Crystal; Symmetry; Case; Functional; Volume (r²SCAN+U) [Å3/atom]; Exchange interaction between nearest spins at the r²SCAN+U level (positive favours parallel alignment) [meV]; Summed Heisenberg exchange of a single magnetic site in r2SCAN+U [meV]; Paramagnetic Curie temperature θ_p (r2SCAN+U) [K]
LiEuN; P4_2/mmc, No. 131; U: 6.4; r2SCAN+U; 17.26; 6; 18.2; 90